Computed values

InB₃O₆ in C2 by r2SCAN -> position of the strongest infrared absorption band 1440 cm-1, intensity of the strongest IR band 2418 km/mol, total infrared intensity 8927 km/mol, highest polar longitudinal optical phonon frequency 1576 cm-1